First-principles data

When TaAgO3 (space group C2/m) (+0.8% biaxial strain in the (010) plane) is calculated with PBEsol, the lowest optical phonon at the zone centre (negative if imaginary) is 39.61 cm⁻¹, the mean electronic relative permittivity is 5.138 and the long-wavelength refractive index (mean over directions) is 2.267.
When HgSrKAs (space group F-43m) is calculated with PBEsol (remark: without LO-TO splitting), the highest zone-center phonon frequency is 148 cm-1.
When Hf3SiO8 (space group P-43m) is calculated with HSE06+BSE, the binding energy of the lowest direct exciton is 0.865 eV, the energy of the lowest bright exciton is 5.167 eV and the refractive index at 589 nm with excitons is 2.127.
When CuGdOSe (space group P4/nmm) (+0.75% uniaxial strain along [100]) is calculated with PBEsol+SOC, the largest spin moment on one atom is 6.720 μB and the largest orbital moment on one atom, in size is 0.027 μB.